Calculated properties

rhombohedral Cd4ZnSe5 (space group R3m) by strained cells' levels (r2SCAN, without spin-orbit coupling) -> deformation potential Ξ of the conduction band 4.3 eV
Sr2Si5N8 (space group Pmn21) by r2SCAN+rVV10 -> incompressibility 171 GPa
orthorhombic CaCuIn2 (space group Cmcm) by r2SCAN -> r2SCAN electron-phonon resistivity at 300 K in the lowest-resistivity direction, including any SOC correction 12.56 uOhm cm
orthorhombic NaCuZrS3 (space group Cmcm), (010) slab by r2SCAN -> surface energy γ 0.3 J/m²